Calculated properties

Formula	System	Theory	Remark	Classical activation energy for hole capture at charge -2, from the CC diagram [eV]	E$_{b}$ (Marcus), hole capture, q = -2 [eV]
baddeleyite-type HfO$_{2}$	Li$_\text{Hf}$, net spin 0 μB at charge -1 and 1 μB at charge -2, in a metastable form at charge -2	HSE06	one charge is never the lowest (negative U); the carrier changes its orbital on the way; one vibration describes it poorly; the host also self-traps holes; from an extrapolated curve; such barriers missed their lab check, and real ones can be far lower	0.45	0.14